{"compound": "ordered In₀.₅Ga₀.₅S₀.₅Se₀.₅", "space_group": "P3m1", "system": "2D sheet, 4 layers thick", "method": "rVV10", "remark": "doubtful", "conduction band minimum below the vacuum level [eV]": 5.60}
{"compound": "La₃Sb₂S", "space_group": "P3̄m1", "method": "DFT (r2SCAN)", "electronic density of states near the Fermi level (within about 0.4 eV) [states/eV per atom]": 0.340}
{"compound": "HfZr2", "space_group": "P6/mmm", "system": "(11-20) surface, 9.9 Å film", "method": "DFT-PBEsol", "electronic density of states near the Fermi level (within about 0.2 eV) [states/eV per atom]": 1.328}
{"compound": "ZrMo2O8", "space_group": "P-3m1", "system": "Zn substituting for Mo, 16.7% Zn", "method": "rVV10", "total spin magnetic moment of the cell [μ_B]": 4, "highest spin magnetic moment among all atomic sites [μ_B]": 1.554}